## Pb2TiSnO6 (Amm2), +6.75% shear strain between [001] and [010]
MS2 results
remark: doubtful
orientationally averaged effective hole mass (harmonic average): 0.731 mₑ

## HgMnS2 (Cm)
AM05 results
remark: doubtful
orientationally averaged effective hole mass (harmonic average): 1.212 mₑ

## W2Mo2Te5SSe2 (Cm), +2.4% biaxial strain in the (100) plane
SCAN results
orientationally averaged effective hole mass (harmonic average): 1.088 mₑ

## Ba3ZrSn2O9 (P4/mmm), +1.2% biaxial strain in the (001) plane
GGA-PBE results
orientationally averaged effective hole mass (harmonic average): 1.991 mₑ
energy relative to the unstrained structure: 3.450 meV atom⁻¹
average in-plane normal stress (+ tensile, − compressive): 3.317 GPa

## ZnGeO2 (P4mm)
DFT-LDA results
remark: doubtful
orientationally averaged effective hole mass (harmonic average): 0.872 mₑ

## HfSn3O8 (P-42m), at 4 GPa
SCAN results
orientationally averaged effective hole mass (harmonic average): 1.286 mₑ

## ordered AlAs0.25Sb0.75 (I-42m), -1.2% biaxial strain in the (001) plane
GGA-PBEsol results
orientationally averaged effective hole mass (harmonic average): 0.187 mₑ
energy relative to the unstrained structure: 2.228 meV atom⁻¹
average in-plane normal stress (+ tensile, − compressive): -1.066 GPa

## 21R-SiC (R3m), +4.5% shear strain between [11-20] and [1-100]
GGA-PBEsol results
orientationally averaged effective hole mass (harmonic average): 0.644 mₑ
energy relative to the unstrained structure: 12.40 meV atom⁻¹
shear stress σs: 8.523 GPa
lab value: unstrained SiC (4H, P63mc): hole mass = 1 m_e (300 K)

## ordered In0.75Ga0.25Te (I422), +4.5% biaxial strain in the (001) plane
GGA-PBEsol results
remark: doubtful: the gap is so narrow that the bands may be inverted
orientationally averaged effective hole mass (harmonic average): 0.447 mₑ

## ordered Zr0.5Hf0.5O2 (P2_1), on the lattice of ZrTiO4
GGA-PBE results
remark: doubtful
orientationally averaged effective hole mass (harmonic average): 2.072 mₑ

## B6O (boron suboxide) (R-3m), -1.6% uniaxial strain along [1-100]
r²SCAN+rVV10 results
remark: doubtful
orientationally averaged effective hole mass (harmonic average): 0.518 mₑ

## HfO2 (hafnia) (P4_2/nmc), at 8 GPa
rSCAN results
orientationally averaged effective hole mass (harmonic average): 0.975 mₑ

## Y2ScInN4 (P2/m)
GGA-PBEsol results
orientationally averaged effective hole mass (harmonic average): 0.399 mₑ

## ordered ZnSe0.6Te0.4 (Imm2), +1% uniaxial strain along [001]
PBE+D3(BJ) results
orientationally averaged effective hole mass (harmonic average): 0.385 mₑ
energy relative to the unstrained structure: 0.331 meV atom⁻¹
uniaxial stress (tension positive): 0.419 GPa

## Cu3In2AlO6 (C2/m)
GGA-PBEsol results
remark: doubtful
orientationally averaged effective hole mass (harmonic average): 3.590 mₑ

## chalcopyrite silver aluminium telluride, +1.6% biaxial strain in the (001) plane
PBE+SOC results
orientationally averaged effective hole mass (harmonic average): 0.180 mₑ

## Au2BiSbSe4 (Cc), on the lattice of Au2BiSbS4
GGA-PBE results
orientationally averaged effective hole mass (harmonic average): 0.698 mₑ

## Ga6AsN5 (P31m), +0.8% biaxial strain in the (0001) plane
GGA-PBE results
orientationally averaged effective hole mass (harmonic average): 0.293 mₑ
energy relative to the unstrained structure: 1.612 meV atom⁻¹
average in-plane normal stress (+ tensile, − compressive): 2.430 GPa

## Li2PNO2 (Cmc21), +3% biaxial strain in the (010) plane
revPBE+D3(BJ) results
remark: doubtful
orientationally averaged effective hole mass (harmonic average): 5.865 mₑ

## Zn2Ta2O7 (C2/m)
vdW-DF2 results
remark: doubtful
orientationally averaged effective hole mass (harmonic average): 2.622 mₑ

## LaScAl2O6 (P-3m1)
GGA-PBE results
orientationally averaged effective hole mass (harmonic average): 1.740 mₑ

## HfZr2S6 (P-3m1), +1.5% shear strain between [1-100] and [11-20]
r²SCAN+D3(BJ) results
orientationally averaged effective hole mass (harmonic average): 0.785 mₑ
energy relative to the unstrained structure: 0.936 meV atom⁻¹
shear stress σs: 0.892 GPa

## Pb3SnTi2O9 (Cm)
GGA-PBEsol results
orientationally averaged effective hole mass (harmonic average): 0.605 mₑ

## Pb2SrTi3O9 (Amm2)
r²SCAN results
orientationally averaged effective hole mass (harmonic average): 0.748 mₑ

## CsRbCd2F6 (Fm-3m), -1% uniaxial strain along [111]
RPBE results
remark: doubtful
orientationally averaged effective hole mass (harmonic average): 1.006 mₑ

## CrO3 (chromium(VI) oxide) (Ama2), -3.6% biaxial strain in the (001) plane
PBE+D3(BJ) results
orientationally averaged effective hole mass (harmonic average): 2.511 mₑ
energy relative to the unstrained structure: 8.538 meV atom⁻¹
average in-plane normal stress (+ tensile, − compressive): -2.482 GPa

## SnSiGe2O8 (P2/m), +1.12% shear strain between [001] and [010]
GGA-PBE results
orientationally averaged effective hole mass (harmonic average): 1.484 mₑ
energy relative to the unstrained structure: 0.496 meV atom⁻¹
shear stress σs: 1.408 GPa

## SrGe2O5 (P-1)
GGA-PBEsol results
remark: doubtful
orientationally averaged effective hole mass (harmonic average): 2.691 mₑ

## Pb3SeO6 (Cmcm)
rVV10 results
remark: doubtful
orientationally averaged effective hole mass (harmonic average): 3.140 mₑ

## In2GaAlS6 (P-6m2), at 0.5 GPa
r²SCAN results
remark: doubtful
orientationally averaged effective hole mass (harmonic average): 0.509 mₑ

## NbOI2 (niobium oxide diiodide), 2D form
AM05 results
remark: doubtful
orientationally averaged effective hole mass (harmonic average): 1.721 mₑ

## ordered Sn0.2Si0.8C (R3m)
GFN1-xTB (tight binding) results
orientationally averaged effective hole mass (harmonic average): 1.523 mₑ